Calculated properties

According to B3LYP-D4/C-PCM, the first transition state in the aqueous cleavage of the Sc-O bond of ScCl2(H2O)-OSc(OH)2(H2O) (a cluster model of Sc2O3) by HF2⁻ (3 further explicit waters, etchant at 1 mol/L, a path on which the metal first binds the new group; at this point: Sc-F forms) has a distance between the central Sc and the leaving O of 2.065 Å, an abs(ν_imag) of 60 cm^-1, a Sc-F distance (forming bond) of 3.485 Å and a bond angle between the attacking and departing groups of 88 degrees.